Within r²SCAN, Sn4GeS5 (space group I4) (remark: has imaginary modes) is found to have an electronic contribution to the dielectric constant of 22.9, a RI of 4.78, an optical anisotropy Δn of 0.556, a sub-bandgap reflectance of 0.428, an optical polarizability of 50.8 Å³ per formula unit and a highest polar LO phonon frequency of 247 cm^-1. Ti3Ni4Bi2Sb2 (space group I-42m) was studied in r2SCAN+SOC (remark: The undoped crystal's own electrons and holes change the coefficient by 10 μV/K or more up to 10¹⁹ per cm³ at 600 K and up to 10²⁰ at 900 K, and the second set's often at heavier doping and lower temperature too. Those values, of which some even have their sign reversed, hang on the gap, and on giving electrons and holes the same relaxation time. HSE06 gives these bands a gap of 0.63 eV), where its σ_a/τ (undoped, 300 K) equals 7.9e-05 ×10¹⁸ per Ω m s, its σ_a/τ (undoped, 600 K) equals 0.049 ×10¹⁸ per Ω m s, its σ_a/τ (undoped, 900 K) equals 0.52 ×10¹⁸ per Ω m s, its σ_c/τ (undoped, 300 K) equals 5.7e-05 ×10¹⁸ per Ω m s, its σ_c/τ (undoped, 600 K) equals 0.033 ×10¹⁸ per Ω m s and its σ_c/τ (undoped, 900 K) equals 0.38 ×10¹⁸ per Ω m s. Within r²SCAN, BeZnSi2As4 (space group I-4) (absolute temperature 600 K) is found to have a Λ_median of heat-carrying phonons of 190 nm, a median speed of heat-carrying phonons of 3.0 km/s and a median heat-carrier lifetime of 62 ps. La6RhO12 (space group R-3) (absolute temperature 600 K) was studied in r²SCAN, where its κ_L along a in a single 100 nm grain equals 1.6 W/mK, its lattice thermal conductivity κ_L of an individual 100 nm crystallite along the b axis equals 1.6 W/mK and its c-axis κ_ph within one 100 nm crystallite equals 1.8 W/mK. Within r²SCAN, ZnTeO4 (space group C2/c) (absolute temperature 300 K) is found to have a κ_L along a in a single 100 nm grain of 4.7 W/mK, a lattice thermal conductivity κ_L of an individual 100 nm crystallite along the b axis of 2.8 W/mK and a c-axis κ_ph within one 100 nm crystallite of 6.1 W/mK. Within r²SCAN, NdTaO4 (space group C2/c) (remark: without LO-TO splitting) is found to have an ω_max(Γ) of 816 cm^-1. Electron transport in post-perovskite CaSnO3 was studied in r2SCAN+SOC, where its max. power factor/τ (T = 300 K) equals 2.5 ×10¹⁰ W/(m K² s), its max. power factor/τ (T = 600 K) equals 6.8 ×10¹⁰ W/(m K² s) and its max. power factor/τ (T = 900 K) equals 12 ×10¹⁰ W/(m K² s). Mobile holes (h⁺) in ZnInGaTeSe3 (space group P1) was studied in r2SCAN+SOC, where its Seebeck coefficient at 900 K and a carrier concentration of 1e+18 cm⁻³ equals 674 μV/K, its Seebeck coefficient at 900 K and a carrier concentration of 1e+19 cm⁻³ equals 477 μV/K, its Seebeck coefficient at 900 K and a carrier concentration of 1e+20 cm⁻³ equals 288 μV/K and its Seebeck coefficient at 900 K and a carrier concentration of 1e+21 cm⁻³ equals 133 μV/K. AgPdRhO4 (space group Imma) was studied in r2SCAN+SOC (remark: The undoped crystal's own electrons and holes change the coefficient by 10 μV/K or more up to 10¹⁸ per cm³ at 300 K, up to 10²⁰ at 600 K and up to 10²¹ at 900 K, and the second set's often at heavier doping and lower temperature too. Those values, of which some even have their sign reversed, hang on the gap, and on giving electrons and holes the same relaxation time. r2SCAN usually makes a gap too narrow. HSE06 gives these bands a gap of 1.21 eV), where its σ_c/τ (undoped, 300 K) equals 0.023 ×10¹⁸ per Ω m s, its σ_c/τ (undoped, 600 K) equals 0.70 ×10¹⁸ per Ω m s and its σ_c/τ (undoped, 900 K) equals 2.6 ×10¹⁸ per Ω m s. Within r²SCAN, CsMoO2(NO3)3 (space group C2) (remark: signs depend on the cell's orientation) is found to have a piezoelectric matrix element e14 (stress-charge form) of 0.02 C/m², a piezoelectric matrix element e16 (stress-charge form) of 0.02 C/m², a piezoelectric matrix element e21 (stress-charge form) of 0.10 C/m², a piezoelectric matrix element e22 (stress-charge form) of 0.07 C/m², a piezoelectric matrix element e23 (stress-charge form) of 0.07 C/m² and a piezoelectric matrix element e25 (stress-charge form) of -0.01 C/m². Within r2SCAN+rVV10, Mn3AlTe6 (space group Pm) (remark: without LO-TO splitting) is found to have an ω_max(Γ) of 334 cm^-1. Within r²SCAN, CoRu (space group Pmma) is found to have a mean onsite force constant of the cobalt atoms of 155 N/m and a mean onsite force constant of the ruthenium atoms of 216 N/m.